Q: What does DFT (PBEsol) give for Co2NiCu3Sn6 [#148] (under 16 GPa)?
A: The density of states within about 0.4 eV of the Fermi level is 0.479 states/eV per atom.

Task: estimate the r²SCAN+rVV10 result for Pt4Pd6LiCu [#139].
Answer: density of states within about 0.4 eV of the Fermi level 1.214 states/eV per atom